Crystal & Symmetry & System & Functional & Remark & Result \\
\hline
Ru & P63/mmc & solute W on the (0001) surface, unreconstructed, with the B step (close-packed, with a triangular microfacet), on the vicinal (01-19) surface with terraces 10.5 Å wide on average, between A and B steps in turn, one W per 8.1 Å of step, with W as an adatom on the terrace, in an fcc hollow & DFT-PBEsol & not checked against measurements; on a coarse k-mesh & energy above its best site as an adatom on the terrace 0.46 eV \\
Mg-V co-doped wurtzite AlN with 25% Mg and 12.5% V on the cation sites & - & stress-free, one quasi-random Al30Mg12V6N48 cell, lowest unconstrained path found for polarization reversal in 48 formula units & DFT (r2SCAN) & not checked against measurements & switching barrier 64.6 meV per formula unit \\
reaction AlCpI* → AlI* + (Cp)* on Al/Cu-terminated θ-CuAl2(101) & - & - & harmonic transition-state theory on rev-vdW-DF2 & this method missed its lab check on barriers & log10 of the forward rate constant in s⁻¹ (200 °C) 9.7; log10 of the forward rate constant in s⁻¹ (300 °C) 10.2; log10 of the forward rate constant in s⁻¹ (400 °C) 10.5; log10 of the backward rate constant in s⁻¹ (300 °C, per site at unit coverages) 10.2 \\
amorphous GaZnO_x (Ga/Zn = 1/2) & - & O atom (bonded to 1 Ga and 3 Zn; 3.15 Å from the defect) (the higher in coupling of 2 such) at an O vacancy (charge 0; the missing O was bonded to 1 Ga and 3 Zn; nearest metals Zn at 1.4 Å, Zn at 1.8 Å, Zn at 1.8 Å, Ga at 3.2 Å and Zn at 3.2 Å) & HSE06 on r²SCAN geometries & such values missed their lab check; a learned potential made the glass; includes a lasting rearrangement of the glass & quadrupole coupling C_Q of ¹⁷O -2.58 MHz \\
bare Co(0001) & - & C atom (bonded to 3 H and C; one of 2 alike) of intact adsorbed acetone, coverage 1.19 per nm² & PBEsol ΔSCF on r²SCAN+rVV10 geometries & - & core-level C 1s binding energy (from the Fermi level, calibrated to one measured line) 284.45 eV \\
diamond-cubic germanium & - & Au$_\text{Ge}$ & DD-RSH-CAM & an unsure finite-size correction; unreliable, as a larger cell changes the relaxation energy greatly; this method missed its lab check on levels & relaxation energy (electron capture at charge 0) 0.17 eV \\
RuSi & Pm-3m & in shear on (110) along [1-11], other stresses relaxed & DFT (r2SCAN) & past the first instability in r2SCAN & volume change (at 14% shear strain) 1.6 %; volume change (at 17.5% shear strain) 2.3 %; volume change (at 19.8% shear strain) 2.8 %; volume change (at 21% shear strain) 3.1 %; volume change (at 22.8% shear strain) 3.4 %; volume change (at 24.5% shear strain) 3.8 % \\
w-aluminum nitride & - & Zr$_\text{Al}$–Sc$_\text{Al}$, charge -1, spin 1, about Cs symmetry, nucleus: Al with 4 N at 1.83 to 1.90 Å, 3.24 Å from the atom with the most spin, mean of 2 alike & r²SCAN on HSE06 geometries & - & net spin on the atom (in its Voronoi cell) 0.011 electrons \\
wurtzite Al$_{0.67}$Sc$_{0.33}$N(0001) film sandwiched between Ti-terminated TiN(111) electrodes under short-circuit conditions & - & 8 cation planes thick, ordered alloy with zigzag chains of the rarer cation, rock-salt TiN strained to fit the film, single domain, with 1/3 O added for each outermost cation at its top interface, at the top electrode & PBEsol with a finer k-mesh on r²SCAN+rVV10 geometries & the same calculation in r2SCAN+rVV10 missed its lab check; the electrode is strained by up to 5.6%; an interface reacted; sensitive to spin; carriers spilled into the film in r2SCAN+rVV10, so barriers and fields reflect a pinned band edge, not the interface; includes any change in the interface's bonding & change in the electron barrier on polarization switching (pointing away from the electrode minus toward it) -1.61 eV \\
Mn atom dissolved interstitially in amorphous HfO$_{2}$ & - & charge +2, Fermi level at mid-gap, mean over cells' lowest sites & DD-PBE0 on r²SCAN geometries & not checked against measurements; a learned potential made the glass; the glass settled further in some cells & solution energy (against a free Mn atom) -3.90 eV \\
substitutional P at the Se site in a freestanding 2H-WSe$_{2}$ monolayer under a tensile biaxial strain of 2% & - & - & hybrid DFT (HSE06) & not checked against measurements & formation energy when neutral (from black P and solid Se) 1.51 eV \\
Pt(111) (clean surface) & - & C atom (bonded to H, N and C, and to Pt of the surface; one of 2 alike) of intact adsorbed pyridine, coverage 0.94 per nm² & RPBE ΔSCF on r²SCAN+rVV10 geometries & not checked against measurements & core-level C 1s binding-energy shift (relative to C bonded to H, N and C in gaseous pyridine, after adding the adsorbate-free surface's work function) -0.77 eV \\
amorphous phase of La$_{2}$Si$_{2}$O$_{7}$ & - & one H2O molecule, at one cell's lowest site, centred 2.14 Å from the nearest atom of the undisturbed glass, closest contact H to O 1.52 Å & r²SCAN+rVV10 & not checked against measurements; a learned potential made the glass; bonds of the glass change; for the intact gas, which may also react with the glass; a lower site may be missing & solution energy (from the free gas, negative if bound) -0.98 eV; zero-point correction to the solution energy 0.11 eV \\
low-density amorphous InGaZnO$_{4}$ (4.75 g/cm³) & - & O atom (bonded to 1 In, 1 Ga and 1 Zn; to 2 In, 1 Ga and 1 Zn without the defect; 3.94 Å from the defect) at an O vacancy (charge +2; the missing O was bonded to 3 In and 1 Ga; nearest metals In at 2.0 Å, In at 2.2 Å, Ga at 2.4 Å, In at 2.8 Å and Zn at 3.6 Å) & HSE06 on r²SCAN geometries & such values missed their lab check; a learned potential made the glass; includes a lasting rearrangement of the glass & quadrupole coupling C_Q of ¹⁷O 4.64 MHz \\
reaction Ni(CH2CHCH2)(Cp)* → Ni(Cp)* + CH2CHCH2* on Si-terminated NiSi2(111) precovered with 7.8 Cl per nm² & - & 1.15 nm² cell & r²SCAN+rVV10//rev-vdW-DF2 & the same calculation in rev-vdW-DF2 missed its lab check on clean surfaces' barriers; the surface itself rearranges; the layer rearranges into a higher form than its reference, and a lower one may exist & activation barrier from the adsorbed reactant 1.56 eV; energy of the transition state relative to the gas-phase reactant 0.82 eV \\
solid Cr(C8H12BN)(CO)3 (C8H12BN has SMILES C1=CB2CCCCN2C=C1) & - & molecular crystal, space group P21/c, 4 formula units per primitive cell & rev-vdW-DF2 & - & density 1.581 g/cm³; lattice constant along the unique axis 11.032 Å; lowest optical phonon wavenumber at Γ 34 cm-1 \\
m-HfO2 & - & Tc-for-Hf substitution, charge 0, spin 3/2, about C1 symmetry, nucleus: O with 1 Tc at 2.02 Å and 2 Hf at 2.10 to 2.16 Å, 2.02 Å from the atom with the most spin & r²SCAN on HSE06 geometries & in a test radical the isotropic part was over 25% off the all-electron value & isotropic ¹⁷O hyperfine coupling a -2.91 MHz; axial ¹⁷O hyperfine coupling b (A∥ = a + 2b) 2.65 MHz \\
trinickel aluminide (Ni$_{3}$Al) & Pm$\bar{3}$m & V_Ni–N complex, N next to 5 Ni, including the vacancy's formation, N taken from NH3 with release of H2, removed Ni referred to the pure element & r²SCAN+rVV10 on rescaled r²SCAN geometries & not checked against measurements; run without spin, though r2SCAN would give the crystal moments & solution energy (without zero-point energy) 1.93 eV; solution energy (with zero-point energy from r2SCAN) 1.52 eV \\
H abstraction from adsorbed Mo((CH$_{3}$)$_{3}$CN)2(N(CH$_{3}$)$_{2}$)2, giving Mo(CH$_{3}$C(CH$_{2}$)(CH$_{3}$)N)((CH$_{3}$)$_{3}$CN)(N(CH$_{3}$)$_{2}$)2* and H*, on Mo(321) at a CO precoverage of 5.4 nm⁻² & - & 1.67 nm² cell & harmonic transition-state theory on rev-vdW-DF2 & this method missed its lab check on clean surfaces' barriers; may be too fast, as any rise to the separated fragments isn't counted & log10 of the forward rate constant in s⁻¹ (200 °C) 7.9; log10 of the forward rate constant in s⁻¹ (300 °C) 8.8; log10 of the forward rate constant in s⁻¹ (400 °C) 9.5; log10 of the reaction probability per collision from the gas (300 °C, if the layer doesn't block it) 0.0 \\
amorphous GaZnO_x (Ga/Zn = 5/1) & - & O atom (bonded to 3 Ga; 2.80 Å from the defect) at an O vacancy holding one H (charge -1; as H on metal; the missing O was bonded to 3 Ga; nearest metals Ga at 1.8 Å, Ga at 1.8 Å, Ga at 2.5 Å, Ga at 3.4 Å and Ga at 3.7 Å) & DFT (r2SCAN) & not checked against measurements; a learned potential made the glass; metals trap two of the electrons; without the cell's charged background, about 0.2 eV higher per unit of positive charge; with the core hole its sign may differ & initial-state O 1s binding-energy shift (relative to its element's mean in the defect-free film) -0.13 eV; initial-state O 1s binding-energy shift (relative to the same atom without the defect) -0.11 eV \\
m-zirconia & - & Y$_\text{Zr}$–Cl$_\text{O}$, charge 0, on the O site with 3 Zr at 2.05 to 2.16 Å, atom: Cl with 4 Zr at 2.44 to 3.28 Å, 9 O at 2.62 to 3.02 Å and 1 Y at 2.69 Å, part of the defect & HSE06 ΔSCF on r²SCAN geometries & such values missed their lab check, which had only other elements & core-level Cl 2p binding-energy shift (relative to Cl on O's site at charge +1) -0.27 eV \\
diamond cubic silicon & Fd$\bar{3}$m & Te$_\text{Si}$–Se$_\text{Si}$, charge +1, spin 1/2, about C3v symmetry, nucleus: Si with 4 Si at 2.36 Å, 5.81 Å from the atom with the most spin, mean of 6 alike & hybrid DFT (HSE06) & probably depends on the cell's size; sensitive to the k-mesh & net spin on the atom (in its Voronoi cell) 0.007 electrons; net s spin on the atom (in its PAW sphere) 0.002 electrons; net p spin on the atom (in its PAW sphere) 0.001 electrons \\
antiparallel bilayer CdI$_{2}$ sliding from AbC AcB to AbC BaC stacking & - & sites lettered from the bottom, anions in capitals & r²SCAN+rVV10 & not checked against measurements & change in the electrostatic potential step (vacuum above minus below) -4.3 mV; switchable 2D polarization (half the magnitude of the change in the vertical dipole per area) 0.019 pC/m; interlayer binding energy 11.71 meV/Å²; sliding barrier 15.95 meV per unit cell; sliding barrier per area 1.026 meV/Å²; peak interlayer shear stress 211 MPa \\
pentatitanium trisilicide (Ti$_{5}$Si$_{3}$) & P6$_{3}$/mcm & C$_\text{i}$, most stable site, C next to 6 Ti, C taken from CH4 with release of H2 & DFT (r2SCAN) & not checked against measurements & solution energy (without zero-point energy) -0.67 eV; solution energy (with zero-point energy) -1.24 eV \\